Formula; Case; Method; Remark; Transition level below conduction band (+1/-1, between each charge's most stable site, counting only the hydride at -1) [eV]; Transition level below conduction band (+1/-1, between each charge's most stable site) [eV]
H_i in a-InGaZnO4 (quench rate 3 K/ps); realization no. 8 of the 168-atom cell; DD-PBE0; "a learned potential made the glass; not checked against measurements"; -0.40; -0.38